Relaxed structures from a DFT study of these cases:
- an N dangling bond (backed by three Ga) with added F near the interface of SiO2 on the polar faces of GaN
- an N dangling bond (backed by three Ga) near the interface of SiO2 on the polar faces of GaN

They can include metastable forms and reference structures, such as a clean host or a free molecule. Learned potentials proposed many of the starting structures, and made any amorphous part.

A periodic cell (FGa79H5N75O73Si33, charge +4), relaxed in r2SCAN:
266
Lattice="11.4786 0 0 -0.4415 11.4701 0 0.483 -0.349 25.1699" pbc="T T T"
N 2.303 8.856 0.433
N 8.456 7.217 0.507
N 4.608 11.114 0.601
N 9.371 4.196 0.69
N 6.233 4.901 0.699
N 3.24 5.737 0.708
N 0.123 6.482 0.705
N 5.415 8.028 0.675
N 1.893 0.456 0.817
N 10.7 9.563 0.832
N 7.729 10.372 0.849
N 10.329 1.199 0.896
N 7.191 1.938 0.873
N 0.999 3.491 0.879
N 4.014 2.738 1.051
Ga 8.006 5.447 1.243
Ga 1.882 7.078 1.243
Ga 10.252 7.735 1.239
Ga 4.072 9.348 1.208
Ga 3.704 0.834 1.328
Ga 7.201 8.565 1.313
Ga 1.019 10.086 1.305
Ga 6.764 0.123 1.377
Ga 8.98 2.441 1.41
Ga 11.101 4.755 1.357
Ga 4.998 6.229 1.364
Ga 0.58 1.711 1.48
Ga 5.877 3.206 1.454
Ga 2.685 4.09 1.537
Ga 9.461 10.902 1.487
N 8.045 5.501 3.245
N 1.895 7.057 3.247
N 10.248 7.781 3.244
N 4.088 9.327 3.219
N 6.749 0.13 3.34
N 3.676 0.905 3.315
N 11.135 4.736 3.328
N 4.981 6.269 3.312
N 7.187 8.546 3.276
N 1.018 10.082 3.279
N 0.582 1.689 3.416
N 8.946 2.446 3.375
N 5.846 3.197 3.386
N 2.745 4.012 3.446
N 9.417 10.856 3.417
Ga 0.118 6.533 3.901
Ga 8.503 7.266 3.928
Ga 5.416 8.062 3.92
Ga 2.345 8.827 3.925
Ga 10.741 9.545 3.942
Ga 1.908 0.385 3.962
Ga 10.286 1.178 4.018
Ga 7.181 1.911 3.987
Ga 4.076 2.689 4.003
Ga 0.974 3.481 4.018
Ga 9.364 4.248 3.954
Ga 6.304 4.999 3.964
Ga 3.216 5.806 3.976
Ga 7.636 10.323 3.965
Ga 4.543 11.087 3.952
N 1.891 0.39 5.921
N 7.167 1.925 5.931
N 9.366 4.251 5.915
N 6.296 5.004 5.921
N 3.226 5.778 5.925
N 0.125 6.529 5.886
N 8.5 7.281 5.899
N 5.423 8.056 5.9
N 2.345 8.836 5.898
N 10.744 9.563 5.903
N 7.631 10.329 5.924
N 4.54 11.098 5.92
N 10.282 1.171 5.97
N 4.074 2.699 5.956
N 0.987 3.468 5.954
Ga 8.93 2.458 6.537
Ga 11.136 4.744 6.539
Ga 1.897 7.055 6.514
Ga 10.261 7.801 6.537
Ga 9.406 10.828 6.549
Ga 6.749 0.138 6.566
Ga 3.647 0.898 6.563
Ga 0.586 1.675 6.58
Ga 5.854 3.222 6.559
Ga 2.748 4.002 6.561
Ga 8.044 5.516 6.591
Ga 4.985 6.283 6.581
Ga 7.183 8.557 6.573
Ga 4.108 9.321 6.574
Ga 1.009 10.092 6.581
N 6.764 0.137 8.525
N 3.641 0.901 8.515
N 0.606 1.669 8.536
N 8.918 2.453 8.467
N 5.843 3.225 8.506
N 2.716 4.01 8.518
N 11.141 4.718 8.494
N 1.929 7.049 8.456
N 10.262 7.799 8.497
N 7.197 8.556 8.539
N 9.434 10.81 8.499
N 8.03 5.507 8.557
N 4.989 6.271 8.553
N 4.129 9.316 8.552
N 1.015 10.095 8.562
Ga 10.268 1.17 9.031
Ga 0.154 6.524 9.007
Ga 7.166 1.94 9.144
Ga 4.057 2.718 9.075
Ga 9.369 4.214 9.142
Ga 4.548 11.131 9.141
Ga 0.974 3.451 9.207
Ga 3.216 5.77 9.173
Ga 8.512 7.282 9.208
Ga 5.463 8.031 9.224
Ga 2.341 8.809 9.151
Ga 10.746 9.546 9.224
Ga 7.676 10.339 9.18
Ga 1.909 0.398 9.254
Ga 6.269 4.974 9.253
N 10.23 1.188 10.903
N 0.231 6.528 10.881
N 3.985 2.761 10.961
N 7.125 1.953 11.088
N 9.364 4.204 11.077
N 3.228 5.762 11.13
N 2.381 8.807 11.108
N 7.741 10.362 11.128
N 4.535 11.155 11.116
N 0.898 3.43 11.245
N 8.512 7.267 11.178
N 5.484 8.051 11.236
N 1.929 0.414 11.3
N 6.221 4.946 11.257
N 10.788 9.488 11.257
Ga 4.14 9.354 11.525
Ga 11.102 4.848 11.64
Ga 6.796 0.162 11.728
Ga 8.916 2.416 11.692
Ga 1.898 7.024 11.749
Ga 10.34 7.606 11.707
Ga 9.528 10.913 11.707
Ga 3.751 1.045 11.777
Ga 0.419 1.56 11.758
Ga 5.724 3.115 11.76
Ga 2.721 3.989 11.787
Ga 8.016 5.454 11.786
Ga 7.269 8.615 11.908
Ga 1.083 10.051 11.938
Ga 4.941 6.273 11.974
O 10.645 6.071 13.065
O 10.968 0.342 13.192
O 4.891 2.021 13.206
H 2.753 3.957 13.331
H 1.712 6.927 13.293
O 8.91 1.955 13.437
O 6.185 11.229 13.446
O 8.206 5.291 13.56
O 7.399 8.898 13.698
O 1.456 9.757 13.667
O 4.829 6.357 13.786
Si 9.815 0.917 14.278
Si 9.621 5.576 14.266
Si 7.077 10.316 14.437
O 8.506 11.085 14.726
Si 4.972 2.405 14.825
O 3.118 8.024 14.826
O 6.065 3.621 14.863
O 10.183 4.228 14.917
Si 2.377 9.472 14.949
O 3.566 10.586 14.958
Si 3.929 6.644 15.102
O 2.812 5.44 15.235
O 3.51 2.889 15.316
O 9.638 6.819 15.287
O 10.564 1.669 15.484
O 5.433 1.166 15.734
O 0.991 3.458 15.684
O 6.105 10.214 15.737
Si 10.895 3.195 15.944
Si 2.49 3.994 15.925
O 7.37 5.845 16.012
Si 4.734 11.049 15.998
Si 6.784 4.313 16.158
O 1.542 9.52 16.307
Si 8.519 6.945 16.445
O 4.751 6.773 16.521
O 8.187 8.525 16.637
O 7.913 3.298 16.692
O 10.506 9.855 16.847
O 5.615 4.448 17.279
O 10.352 3.379 17.467
O 2.639 4.178 17.496
Si 0.49 9.565 17.514
Si 9.024 9.645 17.484
O 4.206 10.79 17.501
O 8.12 10.975 17.663
Si 5.277 5.936 17.853
O 9.118 6.473 17.868
Si 8.822 3.21 18.048
O 0.525 8.143 18.304
O 0.916 10.765 18.532
O 6.608 6.442 18.666
O 8.592 1.82 18.815
Si 2.758 4.891 18.929
O 4.074 5.843 18.919
Si 4.883 -0.162 19.021
Si 8.017 0.323 18.972
O 9.371 9.184 19.006
O 6.421 0.296 19.102
O 8.342 4.364 19.087
Si 8.137 5.973 19.064
O 1.476 5.812 19.248
O 3.989 1.168 19.287
Si 0.991 7.311 19.614
O 2.933 3.66 19.943
Si 1.169 -0.131 20.042
O 4.047 10.092 20.055
O 1.586 1.427 20.204
Si 3.071 2.092 20.255
O 2.254 8.09 20.269
O 8.132 11.076 20.324
Si 9.411 10.097 20.352
O 8.598 6.615 20.466
O 10.683 11.085 20.485
O 11.234 7.152 20.667
Si 2.857 9.422 20.95
O 1.693 10.539 21.071
Si 9.766 7.372 21.293
O 9.45 8.953 21.483
O 3.811 2.114 21.705
O 5.636 0.151 22.22
O 3.244 9.024 22.497
Si 4.812 1.444 22.736
O 9.682 6.768 22.832
O 5.01 4.602 23.336
O 6.012 2.317 23.424
O 5.714 8.967 23.383
O 11.097 4.547 23.526
O 1.179 7.57 23.463
O 9.78 2.204 23.642
O 8.403 4.42 23.595
O 2.359 4.962 23.571
O 1.192 1.194 23.723
O 6.986 6.565 23.651
O 7.783 -0.227 23.838
O 3.819 0.618 23.81
O 4.274 6.91 23.799
Si 2.27 8.683 23.765
O 8.294 8.652 23.838
Ga 5.598 10.699 23.764
O 9.925 10.659 23.833
Ga 6.647 4.096 23.891
Ga 0.793 5.848 23.895
Si 8.542 7.07 23.928
O 1.485 10.114 23.909
Si 9.812 3.755 24.025
Ga 10.911 0.894 24.063
Si 3.8 5.363 24.064
Si 5.741 7.565 24.066
Si 2.315 0.181 24.211
Si 8.455 10.184 24.241
F 4.091 2.795 24.859
H 7.685 1.533 25.016
H 1.548 3.116 25.025
H 11.138 9.343 24.985

A periodic cell (FGa79H5N75O73Si33, charge +2), relaxed in r2SCAN:
266
Lattice="11.4786 0 0 -0.4415 11.4701 0 0.483 -0.349 25.1699" pbc="T T T"
N 2.3 8.855 0.436
N 8.453 7.211 0.504
N 4.607 11.108 0.596
N 9.367 4.191 0.686
N 6.227 4.892 0.699
N 3.235 5.736 0.705
N 0.121 6.479 0.704
N 5.413 8.024 0.676
N 1.884 0.451 0.82
N 10.697 9.559 0.828
N 7.727 10.368 0.844
N 10.325 1.197 0.894
N 7.188 1.932 0.872
N 0.994 3.487 0.875
N 4.011 2.736 1.05
Ga 8 5.44 1.241
Ga 1.881 7.075 1.245
Ga 10.249 7.732 1.24
Ga 4.071 9.346 1.21
Ga 3.701 0.832 1.318
Ga 7.2 8.562 1.314
Ga 1.015 10.082 1.309
Ga 6.761 0.118 1.376
Ga 8.977 2.436 1.413
Ga 11.096 4.751 1.358
Ga 4.995 6.221 1.363
Ga 0.574 1.708 1.485
Ga 5.874 3.2 1.458
Ga 2.681 4.088 1.534
Ga 9.459 10.899 1.486
N 8.039 5.499 3.241
N 1.89 7.055 3.243
N 10.242 7.778 3.239
N 4.083 9.325 3.216
N 6.744 0.128 3.337
N 3.671 0.903 3.307
N 11.128 4.732 3.323
N 4.976 6.266 3.309
N 7.183 8.544 3.273
N 1.013 10.079 3.277
N 0.577 1.687 3.414
N 8.939 2.443 3.374
N 5.841 3.194 3.387
N 2.738 4.01 3.44
N 9.412 10.853 3.414
Ga 0.111 6.53 3.899
Ga 8.496 7.264 3.925
Ga 5.409 8.06 3.917
Ga 2.339 8.825 3.923
Ga 10.733 9.544 3.939
Ga 4.537 11.087 3.948
Ga 1.903 0.384 3.957
Ga 10.279 1.176 4.015
Ga 7.175 1.909 3.986
Ga 4.068 2.688 3.999
Ga 0.967 3.479 4.016
Ga 9.356 4.245 3.953
Ga 6.298 4.997 3.962
Ga 3.21 5.804 3.973
Ga 7.63 10.322 3.963
N 1.887 0.388 5.915
N 7.16 1.923 5.929
N 0.981 3.466 5.947
N 9.359 4.25 5.91
N 6.291 5.002 5.917
N 3.222 5.776 5.917
N 0.119 6.527 5.88
N 8.495 7.279 5.895
N 5.418 8.054 5.895
N 2.341 8.834 5.892
N 10.739 9.561 5.898
N 7.626 10.328 5.922
N 4.534 11.096 5.916
N 10.276 1.169 5.965
N 4.067 2.697 5.95
Ga 8.926 2.456 6.532
Ga 11.132 4.741 6.534
Ga 1.893 7.051 6.51
Ga 10.258 7.797 6.532
Ga 9.403 10.825 6.542
Ga 6.745 0.135 6.562
Ga 3.642 0.896 6.557
Ga 0.582 1.673 6.572
Ga 5.848 3.22 6.556
Ga 2.74 4 6.557
Ga 8.04 5.513 6.586
Ga 4.98 6.281 6.577
Ga 7.179 8.553 6.567
Ga 4.104 9.318 6.57
Ga 1.005 10.088 6.573
N 1.923 7.046 8.444
N 6.757 0.137 8.521
N 3.635 0.899 8.509
N 0.599 1.666 8.527
N 8.911 2.452 8.461
N 5.836 3.225 8.502
N 2.709 4.008 8.506
N 11.132 4.716 8.483
N 4.984 6.27 8.545
N 10.254 7.797 8.49
N 7.19 8.555 8.535
N 4.123 9.314 8.548
N 9.428 10.809 8.493
N 8.023 5.507 8.553
N 1.01 10.092 8.554
Ga 10.26 1.169 9.021
Ga 0.149 6.521 9.001
Ga 7.157 1.942 9.137
Ga 4.046 2.72 9.07
Ga 9.362 4.215 9.133
Ga 2.332 8.802 9.146
Ga 4.541 11.129 9.134
Ga 1.902 0.396 9.241
Ga 0.968 3.452 9.195
Ga 6.26 4.976 9.247
Ga 3.208 5.769 9.176
Ga 8.505 7.282 9.202
Ga 5.456 8.027 9.217
Ga 10.74 9.543 9.213
Ga 7.668 10.339 9.172
N 10.223 1.185 10.895
N 0.225 6.526 10.869
N 3.981 2.76 10.954
N 7.118 1.954 11.083
N 9.354 4.205 11.069
N 3.226 5.761 11.114
N 2.372 8.8 11.099
N 7.734 10.363 11.119
N 4.528 11.152 11.114
N 0.892 3.43 11.224
N 8.505 7.268 11.175
N 5.479 8.05 11.234
N 1.923 0.41 11.292
N 6.214 4.948 11.253
N 10.785 9.486 11.252
Ga 4.128 9.346 11.509
Ga 11.098 4.846 11.619
Ga 6.793 0.16 11.716
Ga 0.418 1.565 11.733
Ga 8.912 2.416 11.678
Ga 5.715 3.115 11.747
Ga 10.339 7.6 11.689
Ga 9.526 10.91 11.692
Ga 3.744 1.047 11.764
Ga 2.713 3.992 11.794
Ga 8.011 5.452 11.777
Ga 1.891 7.012 11.765
Ga 7.265 8.617 11.902
Ga 1.084 10.043 11.931
Ga 4.923 6.268 11.973
O 10.635 6.061 13.055
O 10.964 0.339 13.184
O 4.88 2.035 13.208
H 2.731 3.941 13.326
H 1.692 6.905 13.29
O 8.925 1.978 13.433
O 6.195 11.277 13.447
O 8.194 5.3 13.557
O 7.401 8.923 13.691
O 1.466 9.765 13.666
O 4.823 6.348 13.789
Si 9.821 0.927 14.265
Si 9.612 5.58 14.252
Si 7.074 10.342 14.422
O 8.506 11.106 14.733
Si 4.966 2.421 14.821
O 3.164 8.059 14.841
O 6.068 3.63 14.86
O 10.165 4.239 14.932
Si 2.393 9.483 14.944
O 3.557 10.625 14.96
Si 3.941 6.66 15.112
O 3.515 2.914 15.331
O 2.818 5.475 15.294
O 9.637 6.826 15.276
O 10.581 1.679 15.471
O 5.435 1.19 15.741
O 0.991 3.491 15.683
O 6.105 10.235 15.728
Si 10.9 3.206 15.936
Si 2.496 4.019 15.94
O 7.379 5.843 16.016
Si 4.737 11.073 15.992
Si 6.785 4.315 16.155
O 1.555 9.523 16.306
Si 8.527 6.945 16.439
O 4.78 6.791 16.526
O 8.194 8.524 16.644
O 7.911 3.295 16.693
O 10.519 9.849 16.848
O 5.621 4.45 17.281
O 10.354 3.37 17.465
O 2.629 4.138 17.521
Si 0.506 9.565 17.512
Si 9.037 9.643 17.483
O 4.214 10.807 17.498
O 8.137 10.976 17.665
Si 5.281 5.942 17.848
O 9.128 6.47 17.863
Si 8.824 3.207 18.043
O 0.541 8.144 18.309
O 0.928 10.769 18.529
O 6.615 6.44 18.667
O 8.591 1.82 18.815
Si 2.77 4.876 18.936
O 4.079 5.836 18.915
Si 4.891 -0.171 19.026
Si 8.027 0.317 18.975
O 9.383 9.184 19.005
O 6.434 0.277 19.111
O 8.351 4.364 19.084
Si 8.144 5.973 19.057
O 4.012 1.165 19.312
O 1.485 5.803 19.251
Si 1.002 7.302 19.617
Si 1.19 -0.131 20.043
O 2.955 3.661 19.969
O 4.049 10.065 20.031
O 1.61 1.425 20.216
Si 3.098 2.093 20.283
O 2.26 8.076 20.281
O 8.152 11.076 20.325
Si 9.431 10.096 20.352
O 8.603 6.617 20.458
O 10.701 11.086 20.481
O 11.237 7.139 20.662
Si 2.871 9.412 20.951
O 1.707 10.53 21.066
Si 9.772 7.366 21.294
O 9.469 8.95 21.479
O 3.835 2.121 21.731
O 5.589 0.111 22.22
O 3.253 9.017 22.497
Si 4.835 1.432 22.761
O 9.673 6.758 22.826
O 5.012 4.616 23.334
O 5.731 8.96 23.381
O 6.041 2.277 23.462
O 11.085 4.559 23.524
O 1.183 7.569 23.462
O 9.794 2.208 23.621
O 8.387 4.407 23.599
O 2.361 4.969 23.563
O 6.983 6.571 23.648
O 1.189 1.185 23.716
O 7.789 -0.233 23.826
O 3.815 0.636 23.839
O 4.257 6.928 23.813
Si 2.281 8.677 23.77
O 8.317 8.65 23.832
Ga 5.606 10.693 23.756
O 9.926 10.661 23.822
Ga 6.626 4.051 23.893
Ga 0.795 5.847 23.904
Si 8.537 7.067 23.929
O 1.499 10.112 23.901
Si 9.805 3.754 24.024
Ga 10.908 0.894 24.076
Si 3.806 5.369 24.056
Si 5.736 7.562 24.07
Si 2.314 0.18 24.216
Si 8.46 10.183 24.239
F 4.094 2.811 24.86
H 7.672 1.53 25.015
H 1.543 3.108 25.022
H 11.136 9.34 24.981

A periodic cell (FGa79H5N75O73Si33, charge -1, net moment 1 μB), relaxed in r2SCAN:
266
Lattice="11.4786 0 0 -0.4415 11.4701 0 0.483 -0.349 25.1699" pbc="T T T"
N 8.465 7.221 0.512
N 2.289 8.864 0.459
N 4.603 11.088 0.608
N 9.362 4.196 0.704
N 6.224 4.906 0.711
N 3.217 5.756 0.684
N 0.128 6.481 0.703
N 5.42 8.025 0.694
N 10.696 9.566 0.835
N 7.72 10.367 0.842
N 1.849 0.44 0.893
N 10.307 1.192 0.918
N 7.206 1.924 0.885
N 0.948 3.453 0.87
N 4.107 2.662 1.179
Ga 7.989 5.447 1.243
Ga 1.902 7.053 1.23
Ga 10.262 7.731 1.241
Ga 4.071 9.331 1.216
Ga 3.706 0.831 1.316
Ga 2.749 3.992 1.282
Ga 4.961 6.217 1.343
Ga 7.191 8.559 1.319
Ga 1.011 10.072 1.342
Ga 6.752 0.118 1.38
Ga 8.974 2.442 1.433
Ga 11.107 4.753 1.355
Ga 0.549 1.702 1.534
Ga 5.89 3.195 1.458
Ga 9.448 10.893 1.495
N 8.047 5.498 3.246
N 1.89 7.045 3.242
N 10.245 7.773 3.243
N 4.084 9.311 3.227
N 6.745 0.12 3.346
N 3.666 0.864 3.339
N 2.749 3.974 3.326
N 11.132 4.727 3.322
N 4.977 6.255 3.302
N 7.185 8.539 3.28
N 1.008 10.059 3.303
N 0.57 1.671 3.449
N 8.945 2.438 3.391
N 5.872 3.194 3.41
N 9.409 10.844 3.424
Ga 4.069 2.682 3.942
Ga 3.203 5.752 3.908
Ga 0.118 6.522 3.89
Ga 8.499 7.259 3.923
Ga 5.406 8.041 3.909
Ga 2.342 8.803 3.925
Ga 10.73 9.533 3.947
Ga 1.904 0.368 3.966
Ga 10.275 1.169 4.028
Ga 7.178 1.904 3.994
Ga 1.002 3.481 3.974
Ga 9.364 4.244 3.951
Ga 6.302 4.996 3.955
Ga 7.627 10.314 3.966
Ga 4.537 11.071 3.954
N 1.887 0.372 5.928
N 7.166 1.909 5.94
N 4.072 2.686 5.926
N 0.99 3.457 5.921
N 9.362 4.24 5.912
N 6.297 4.995 5.917
N 3.222 5.754 5.878
N 0.12 6.517 5.876
N 8.498 7.27 5.898
N 5.421 8.042 5.894
N 2.345 8.819 5.897
N 10.738 9.549 5.907
N 7.629 10.316 5.93
N 4.542 11.08 5.928
N 10.275 1.156 5.979
Ga 3.649 0.891 6.537
Ga 8.928 2.448 6.53
Ga 5.845 3.209 6.534
Ga 2.749 3.985 6.531
Ga 11.142 4.725 6.516
Ga 1.903 7.025 6.49
Ga 10.263 7.78 6.53
Ga 9.406 10.811 6.544
Ga 6.75 0.123 6.561
Ga 0.588 1.669 6.553
Ga 8.044 5.502 6.579
Ga 4.974 6.262 6.552
Ga 7.181 8.538 6.562
Ga 4.107 9.301 6.565
Ga 1.01 10.07 6.567
N 1.926 7.032 8.426
N 6.761 0.127 8.527
N 3.641 0.891 8.502
N 0.601 1.658 8.52
N 8.915 2.443 8.464
N 5.839 3.216 8.494
N 2.717 3.998 8.485
N 11.136 4.704 8.469
N 4.985 6.261 8.529
N 10.257 7.786 8.492
N 7.193 8.546 8.537
N 4.124 9.303 8.549
N 9.428 10.799 8.501
N 8.027 5.499 8.553
N 1.011 10.079 8.553
Ga 10.263 1.163 9.009
Ga 0.157 6.509 8.989
Ga 7.158 1.938 9.125
Ga 4.046 2.718 9.054
Ga 9.368 4.21 9.12
Ga 2.33 8.781 9.133
Ga 4.541 11.12 9.118
Ga 1.904 0.385 9.212
Ga 0.975 3.45 9.169
Ga 6.259 4.972 9.227
Ga 3.211 5.759 9.166
Ga 8.506 7.273 9.195
Ga 5.456 8.013 9.2
Ga 10.743 9.531 9.202
Ga 7.668 10.329 9.168
N 10.229 1.173 10.892
N 3.984 2.749 10.944
N 0.223 6.511 10.858
N 7.122 1.944 11.08
N 9.354 4.195 11.064
N 3.224 5.754 11.096
N 2.368 8.786 11.086
N 7.736 10.356 11.122
N 4.532 11.139 11.11
N 0.9 3.421 11.201
N 6.214 4.944 11.248
N 8.505 7.261 11.181
N 5.482 8.038 11.231
N 1.925 0.395 11.281
N 10.79 9.476 11.252
Ga 4.123 9.328 11.473
Ga 11.104 4.831 11.592
Ga 6.794 0.149 11.704
Ga 3.742 1.037 11.73
Ga 0.434 1.567 11.687
Ga 8.918 2.406 11.662
Ga 5.717 3.109 11.722
Ga 10.348 7.585 11.66
Ga 9.535 10.896 11.679
Ga 2.716 3.989 11.789
Ga 8.015 5.438 11.764
Ga 1.892 6.987 11.779
Ga 7.266 8.609 11.896
Ga 1.097 10.024 11.915
Ga 4.912 6.253 11.954
O 10.639 6.028 13.051
O 10.952 0.308 13.189
O 4.883 2.044 13.21
H 2.724 3.936 13.315
H 1.681 6.928 13.289
O 8.941 1.988 13.43
O 6.64 -0.157 13.451
O 8.188 5.295 13.556
O 7.385 8.94 13.694
O 1.503 9.778 13.661
O 4.808 6.335 13.786
Si 9.61 5.571 14.237
Si 9.823 0.922 14.253
Si 7.062 10.362 14.416
Si 4.969 2.427 14.811
O 8.491 11.123 14.759
O 6.076 3.633 14.869
O 3.21 8.082 14.882
Si 2.408 9.488 14.948
O 10.146 4.245 14.966
O 3.544 10.655 15.008
Si 3.953 6.663 15.119
O 3.522 2.924 15.335
O 2.824 5.494 15.348
O 9.634 6.826 15.262
O 10.594 1.677 15.46
O 0.993 3.506 15.691
O 6.099 10.252 15.734
O 5.439 1.21 15.756
Si 10.904 3.201 15.934
Si 2.505 4.024 15.951
O 7.391 5.832 16.025
Si 4.739 11.096 16.02
Si 6.796 4.306 16.16
O 1.543 9.505 16.3
Si 8.536 6.94 16.432
O 4.813 6.782 16.531
O 8.2 8.518 16.649
O 7.919 3.283 16.703
O 10.52 9.857 16.863
O 5.641 4.437 17.296
O 10.365 3.345 17.472
O 2.642 4.088 17.538
Si 0.513 9.564 17.517
Si 9.036 9.64 17.489
O 4.235 10.842 17.535
O 8.136 10.972 17.681
Si 5.292 5.93 17.852
O 9.139 6.463 17.855
Si 8.835 3.197 18.049
O 0.527 8.144 18.317
O 0.952 10.777 18.517
O 6.628 6.431 18.673
O 8.597 1.815 18.83
Si 2.778 4.846 18.945
O 4.085 5.813 18.91
Si 8.04 0.309 19.001
O 9.374 9.174 19.008
Si 4.904 -0.177 19.082
O 8.373 4.362 19.085
Si 8.16 5.973 19.059
O 6.454 0.261 19.158
O 1.485 5.783 19.211
O 4.045 1.161 19.396
Si 1.015 7.28 19.609
Si 1.223 -0.147 20.047
O 2.957 3.647 19.99
O 4.066 10.03 20.042
O 2.292 8.044 20.229
O 1.648 1.4 20.262
O 8.179 11.069 20.343
Si 3.13 2.093 20.375
O 8.63 6.624 20.448
Si 9.458 10.087 20.356
O 10.719 11.087 20.444
O 11.26 7.109 20.663
Si 2.888 9.362 20.961
O 1.706 10.464 21.046
Si 9.799 7.352 21.31
O 9.525 8.942 21.473
O 3.836 2.172 21.817
O 5.366 0.132 22.377
O 3.237 8.907 22.48
O 9.674 6.747 22.825
Si 4.793 1.528 22.945
O 5.133 4.809 23.135
O 2.351 5.335 23.253
O 5.743 8.948 23.398
O 9.806 2.24 23.615
O 8.382 4.424 23.622
O 11.09 4.593 23.566
O 1.021 7.737 23.564
O 1.157 1.19 23.742
O 5.992 2.329 23.679
O 7.004 6.607 23.669
O 7.784 -0.242 23.799
Si 2.285 8.685 23.802
O 8.378 8.664 23.814
Ga 5.596 10.686 23.768
O 9.919 10.687 23.818
Ga 6.586 4.097 23.897
Ga 0.787 5.935 23.884
O 4.237 6.91 23.897
Si 8.545 7.079 23.945
O 1.656 10.197 23.878
Si 9.801 3.781 24.046
Si 3.791 5.226 23.951
O 3.756 0.931 24.105
Ga 10.885 0.914 24.116
Si 5.701 7.537 24.08
Si 8.457 10.193 24.241
Si 2.313 0.256 24.306
F 3.49 3.507 24.346
H 7.664 1.546 25.028
H 1.44 3.019 25.019
H 11.148 9.327 24.985
